First-principles data

Ti3MoCo2 (P-3m1); PET-OMat-S (machine-learned potential); frequency of the lowest Γ-point optical mode (negative values denote imaginary frequencies): 187.8 cm-1
Sr₂GaP₂O₈F₂ (No. 14), -0.75% biaxial strain in the (001) plane; PET-OMAD-S+D3(BJ) (machine-learned potential); frequency of the lowest Γ-point optical mode (negative values denote imaginary frequencies): 60.51 cm-1
KHBr2 (R-3m); BEEF-vdW; frequency of the lowest Γ-point optical mode (negative values denote imaginary frequencies): 52.98 cm-1
CaSr₂RhO₅ (No. 71); PET-MAD-S 1.6 (machine-learned potential); frequency of the lowest Γ-point optical mode (negative values denote imaginary frequencies): -124.3 cm-1
Mg₃PbH₂ (No. 63); HSE; frequency of the lowest Γ-point optical mode (negative values denote imaginary frequencies): 48.11 cm-1
dhcp Al (P63/mmc), +2.25% biaxial strain in the (0001) plane; PET-MAD-S 1.6 (machine-learned potential); frequency of the lowest Γ-point optical mode (negative values denote imaginary frequencies): 90.64 cm-1
Sr₂Rh₂GeSi (No. 99); GGA-PBEsol; frequency of the lowest Γ-point optical mode (negative values denote imaginary frequencies): 96.50 cm-1
TaCu₆Al₅ (No. 65); MACE-MPA-0 (machine-learned potential); frequency of the lowest Γ-point optical mode (negative values denote imaginary frequencies): 14.42 cm-1
palladium monotelluride (No. 225), +1% biaxial strain in the (001) plane; GGA-PBEsol; frequency of the lowest Γ-point optical mode (negative values denote imaginary frequencies): 132.8 cm-1
Zr8Ru3Zn (P4/mmm); HSE; frequency of the lowest Γ-point optical mode (negative values denote imaginary frequencies): 45.90 cm-1
La₂Ru₃CoIn₄ (No. 115); GGA-PBEsol; frequency of the lowest Γ-point optical mode (negative values denote imaginary frequencies): -48.45 cm-1
cubic GeTiO₃; GGA-PBEsol; frequency of the lowest Γ-point optical mode (negative values denote imaginary frequencies): -243.3 cm-1; strong optical absorption onset E_onset at 10 μm⁻¹: 2.752 eV; spectral reflectance at 589 nm: 32.11 %; RI at 589 nm: 3.614; k (589 nm): 0.065; RI at 193 nm: 1.391
NaHgS (No. 12); GGA-PBEsol; frequency of the lowest Γ-point optical mode (negative values denote imaginary frequencies): 47.91 cm-1; average ε_∞: 5.861; long-wavelength index of refraction (isotropic average): 2.421
Mo₆SnPb (No. 123); HSE; frequency of the lowest Γ-point optical mode (negative values denote imaginary frequencies): -126.5 cm-1
Sn₂Cd₂Se₃Te (No. 12); GGA-PBEsol; frequency of the lowest Γ-point optical mode (negative values denote imaginary frequencies): 50.68 cm-1
La₂FeIn (No. 123); PET-OMat-S (machine-learned potential) (remark: doubtful: it relaxed to a cell whose proportions differ from the given one's by over 8%); frequency of the lowest Γ-point optical mode (negative values denote imaginary frequencies): 46.24 cm-1